Crystal, Case, Method, Remark, Adsorption energy penalty vs. the clean surface (positive = weaker binding) [eV]
Ru(dmbd)(CO)3 adsorbed on Ru(0001) precovered with 1.3 dmbd per nm², "1.59 nm² cell, dmbd: 2,3-dimethylbutadiene", rev-vdW-DF2, this method missed its lab check on clean surfaces; a ligand is bound by another atom than usual; an adsorbed state may be short-lived, 0.04
Mo(N(CH3)2)4 adsorbed on Mo(110) precovered with 1.7 N(CH3)2 per nm², A = 1.75 nm², rev-vdW-DF2, this method missed its lab check on clean surfaces; an adsorbed state may be short-lived, 0.38